With r²SCAN+D3(BJ)-ATM, we obtain for the (001) surface of scheelite ThGeO4 (5.7 Å thin film) a valence band maximum below the vacuum level of 6.89 eV.

With r²SCAN+rVV10, we obtain for tetragonal TlInTe2 (I4/mcm) (remark: doubtful: it includes the strain energy of another functional's geometry) an enthalpy of formation of -0.47 eV/atom.